We ran r2SCAN meta-GGA on a (100) slab of Rh5Ge3 (about 14 Å thick, with Au for the outermost Rh) and found that its vacuum work function is 4.63 eV.

We ran HSE06 hybrid DFT on a (001) slab of HfTi2Sb (about 8 Å thick (on the ordered crystal's own axes), with Ta for the outermost Ti) and found that its vacuum work function is 4.36 eV.

We ran DFT-LDA on InAu2SbBi2 (11-20) (space group R3m, No. 160) (9.4 Å film) and found that its vacuum work function is 4.53 eV.

We ran r2SCAN meta-GGA on Fe2Co5Ge (100) (space group Pbam, No. 55) (7.3 Å film) and found that its vacuum work function is 4.24 eV.

We ran HSE12s on Mo3Co3Al2 (10-10) (space group R32, No. 155) (8.0 Å film) and found that its vacuum work function is 4.27 eV.

We ran r2SCAN meta-GGA on Co8Cu (001) (space group I4/mmm, No. 139) (5.2 Å film) and found that its vacuum work function is 4.48 eV.

We ran r2SCAN+rVV10 on the (010) surface of Co2Pt2NiAl (space group C2/m) (7.4 Å film) and found that its vacuum work function is 4.91 eV.

We ran DFT-LDA on Pd2Au2Ag3 (110) (space group C2/m, No. 12) (7.3 Å film) and found that its vacuum work function is 5.28 eV.

When the (001) surface of TiCu4 (space group Pnma) (19.2 Å film) is calculated with r2SCAN meta-GGA, the vacuum work function is 4.80 eV.

We ran GGA-PBEsol on NiCuSb2 (11-20) (space group P-3m1, No. 164) (14.2 Å film) and found that its vacuum work function is 4.62 eV.

We ran GGA-PBEsol on LaNiCuGa (11-20) (space group R3m, No. 160) (6.3 Å film) and found that its vacuum work function is 3.62 eV.

When MgYSc (100) (space group P4/nmm, No. 129) (5.0 Å film) is calculated with GGA-PBEsol, the vacuum work function is 3.17 eV.

We ran optPBE-vdW on Fe8Zn (100) (space group I4/mmm, No. 139) (8.4 Å film) and found that its vacuum work function is 4.24 eV.

We ran r2SCAN meta-GGA on TmNi2P2 (100) (space group I4/mmm, No. 139) (3.8 Å film) and found that its vacuum work function is 3.89 eV.

When the neutral selenium vacancy (V(Se)) (site 4 of 4) in a sheet of ordered Hf0.75Ti0.25Se2 (36-atom cell) is calculated with GGA-PBEsol, the vacuum work function is 4.97 eV.

We ran r2SCAN+rVV10 on Sc6Rh5Ge (001) (space group Immm, No. 71) (6.8 Å film) (remark: doubtful) and found that its vacuum work function is 4.00 eV.